Computed values

Crystal	Space group	Case	Theory	Remark	WF [eV]
Hf4S7Se	-	neutral Hf vacancy (site 2 of 4) in a sheet, 36-atom cell	HSE06 hybrid DFT	doubtful	6.8
(100)-oriented HfRu2Si2 surface	I4/mmm	8.1 Å film	WC	-	4.6
TaVMo	-	(100) slab, about 8 Å thick (on the ordered crystal's own axes), with Cr for the outermost V	r2SCAN meta-GGA	doubtful	3.7
(110)-oriented Mg3HfAu4 surface	P4/mmm	9.1 Å film	HSE06 hybrid DFT	-	4.1
HfZr2S6	-	Sb(Hf) center in a sheet, 1 in 4	DFT-LDA	doubtful	6.4
(110)-oriented WIr surface	P4/mmm	9.7 Å film	WC	-	4.9
Hf4InGaN2	P-6m2	(11-20) surface, 4.8 Å film	DFT (PBEsol)	-	3.6
(11-20)-oriented W2RuNi2Si4 surface	P3m1	5.9 Å film	DFT (PBEsol)	-	4.7
ScPtAgZn	-	(110) slab, about 9 Å thick, with Au for the outermost Ag	DFT (PBEsol)	-	4.3
(101)-oriented HfTa2Ge2 surface	P4/mbm	12.5 Å film	r2SCAN meta-GGA	-	3.9
(110)-oriented Pd2AgSb surface	Fm-3m	11.4 Å film	DFT (PBEsol)	-	4.8
MoP	-	(110) slab, about 8 Å thick, with N for the outermost P	r2SCAN meta-GGA	-	3.8
ZrRuRhGa	F-43m	(110) surface, 6.6 Å film	SCAN+rVV10	-	4.3
(311)-oriented Ni2B surface	Fm-3m	8.7 Å film	DFT-LDA	-	4.9
(10-10)-oriented MgLaIr2Ge2 surface	P-3m1	15.0 Å film	r2SCAN meta-GGA	-	4.5
(0001)-oriented Ta3Te4 surface	P63/m	5.3 Å film	HSE06 hybrid DFT	-	4.5
(10-11)-oriented Co2PtNi2 surface	R-3m	4.4 Å film	DFT (PBEsol)	-	4.9
(101)-oriented Nb4VGa3 surface	I4/mcm	11.1 Å film	BEEF-vdW	-	4.1
Mo4BSi	P4/mcc	(110) surface, 8.1 Å film	r2SCAN meta-GGA	-	4.2
SrAuGa2Sn	Imm2	(100) surface, 8.7 Å film	r2SCAN meta-GGA	-	3.9
(110)-oriented V2CrMn surface	Fm-3m	8.1 Å film	HISS	-	5.0
(10-10)-oriented ScZn2 surface	P63/mmc	4.5 Å film	optPBE-vdW	-	3.7
(010)-oriented MoInO4 surface	Cmmm	13.6 Å film	vdW-DF-C09	-	4.6
Ti2Co2Cu	P4/mbm	(101) surface, 10.5 Å film	DFT (PBEsol)	-	3.8
ordered Zr0.25Ti0.75Te2	-	Zr(Ti)^× center in a sheet, 36-atom cell	HSE06 hybrid DFT	-	4.8
BaPd2Au	R-3m	(11-20) surface, 11.6 Å film	r2SCAN+SOC	-	3.6
Sc2NiIn2Sn4	Cmmm	(110) surface, 12.4 Å film	r2SCAN meta-GGA	-	4.1
(001)-oriented scheelite-type UGeO4 surface	-	8.2 Å film	DFT (PBEsol)	doubtful	4.2
(110)-oriented Mo3Cr surface	P4/mmm	8.7 Å film	DFT-LDA	-	4.9
ZrTe3	P21/m	sheet, 2 layers	r2SCAN+SOC	doubtful	4.9
(101)-oriented Ti4Pd surface	I4/mmm	9.1 Å film	MS-PBEl	-	3.2
(10-10)-oriented Sc2C surface	P-3m1	8.5 Å film	WC	-	2.7